First-principles data

Hf₃GeO₈ in Pmmm, orthorhombic by HSE => calculated band gap 3.33 eV
Ge₈SSe₆Te in Cmmm, orthorhombic by HISS+SOC => calculated smallest direct gap 0.295 eV
TiSnO₄ in I4₁md, tetragonal by r2SCAN+D3(BJ) => energy of mixing from SnO2 and TiO2 in the P42/mnm structure 42.68 meV/atom
CuGaSeS in Cc, monoclinic by vdW-DF3-opt2 (remark: doubtful: it includes the strain energy of another functional's geometry) => formation energy -0.55 eV/atom
Sc₃GaO in Pm3̄m, cubic by PET-OMat-S (machine-learned potential) => shear modulus (Hill average) 61.67 GPa, Young's modulus (Hill average) 153.5 GPa, elastic constant C11 188.2 GPa, elastic constant C12 56.10 GPa, elastic constant C44 58.93 GPa, Poisson's ratio (Hill average) 0.244
Ti₅In in P4/mmm, tetragonal by rev-vdW-DF2 (remark: doubtful: it includes the strain energy of another functional's geometry) => formation energy -0.04 eV/atom
NaLi5TePo2 in Imm2 by r²SCAN => density 4.268 g/cm³, mean distance to the nearest neighbour 2.864 Å, lattice constant a 4.797 Å, lattice constant b 14.41 Å, lattice constant c 6.792 Å, mean distance from Na to its 4 nearest neighbours 3.031 Å
Mg₂Sb₂S₄BrCl in Cm, monoclinic by r²SCAN (remark: doubtful) => electron effective mass 0.44 m_e
RbKAu₂SeS in Amm2, orthorhombic, under biaxial strain of -0.5% in the (001) plane by TPSSh => calculated smallest direct gap 2.894 eV
Ca₂AuBi in Fm3̄m, cubic, -2.25% biaxial strain in (001), no Poisson relaxation by GGA-PBEsol => lowest optical phonon at the zone centre (negative if imaginary) 39.06 cm⁻¹
V7Cr in I4/mmm, +1.5% biaxial strain in the (001) plane by r²SCAN (remark: without LO-TO splitting) => highest zone-center phonon 282 cm-1
Ba₄N₂HI in R3̄m, rhombohedral, +2.25% strain along [0001], no Poisson relaxation by WC => calculated band gap 1.16 eV
Mo₃B₄ in Immm, orthorhombic by r²SCAN => volume 9.6 Å³/atom
Ca₃Se₂Te in P3̄m1, trigonal by PET-OMAD-S (machine-learned potential) => bulk modulus 45 GPa
TaZrMn₄ in F4̄3m, cubic, lattice fixed to that of HfZrMn₄ by rev-vdW-DF2+SOC => density of states within about 0.2 eV of the Fermi level 1.289 states/eV per atom, largest spin moment on one atom 0.839 μB, largest orbital moment on one atom, in size 0.004 μB
InAlN₂ in Pmn2₁, orthorhombic, [010] axis strained uniaxially by -1.6% by optB86b-vdW => calculated smallest direct gap 1.173 eV [measured: Al0.5In0.5N (alloy, wurtzite, P63mc): optical gap = 2.56 eV (film, sputtered on sapphire, degenerate n-type 10^20-10^21 cm-3, Burstein-Moss shifted)]
ScInAl2N4 in P-4m2, at 5 GPa by HSE => volume 12.2 Å³/atom
L12 PtPd₃ by LDA (remark: doubtful) => mean Fermi velocity 2.556 10⁵ m/s
ScPt₂Ag in I4/mmm, tetragonal by HSE => formation energy -0.92 eV/atom
rubidium hexafluorotantalate(V) in Fm3̄m, cubic, [001] axis strained uniaxially by +1% by r²SCAN => calculated smallest direct gap 7.269 eV
MgZrTiO₅ in Cmc2₁, orthorhombic by HSE => volume 12.3 Å³/atom
Cu₂ZrBi₂ in P3̄m1, trigonal by HSE12 => lowest optical phonon at the zone centre (negative if imaginary) 60.44 cm⁻¹
Ti2In in Cmcm, -0.75% biaxial strain in the (001) plane by GGA-PBEsol (remark: without LO-TO splitting) => highest zone-center phonon 278 cm-1
Sb₄Al₃PAs₆ in R3m, rhombohedral by MACE-MPA-0 (machine-learned potential) (remark: without LO-TO splitting) => highest zone-center phonon 431 cm-1
vanadium metal in Pm3̄n, cubic by TPSS => calculated band gap 0.00 eV [measured: V (Im-3m): band gap = 0 eV (a metal, no gap)]
YSAt in P2₁/m, monoclinic by r2SCAN+D3(BJ)+SOC => formation energy -1.84 eV/atom
Zr₄NiPd in P4/mmm, tetragonal by SevenNet-l3i5 (machine-learned potential) => elastic constant C44 30.33 GPa, Poisson's ratio (Hill average) 0.401, longitudinal speed of sound in a polycrystal 4.646 km/s, transverse speed of sound in a polycrystal 1.885 km/s, elastic Debye temperature 236.3 K
Au3VSe4 in P-43m, +0.75% biaxial strain in the (110) plane by HSE => calculated smallest direct gap 1.538 eV, energy relative to the unstrained cell 0.523 meV/atom, mean in-plane stress, positive in tension 0.418 GPa
AgZn₂AlS₂O₂ in Fmm2, orthorhombic by r²SCAN => volume 15.8 Å³/atom
Zr₅Co in P4/mmm, tetragonal by r²SCAN => density of states within about 0.2 eV of the Fermi level 1.065 states/eV per atom
Pd₉Al₂In in Immm, orthorhombic by PET-MAD-S 1.6 (machine-learned potential) => formation energy -0.59 eV/atom
InAl3Se4 in P63mc, at 1.5 GPa by HSE06+D3(BJ) => lowest optical phonon at the zone centre (negative if imaginary) 17.74 cm⁻¹